DFT results

crystal & space group & functional & remark & energy of mixing from NbTe2 and NbS2 in the P-3m1 structure [meV/atom] \\
\hline
Nb₄TeS₇ & P3m1 & rSCAN & doubtful: it includes the strain energy of another functional's geometry & 5.075 \\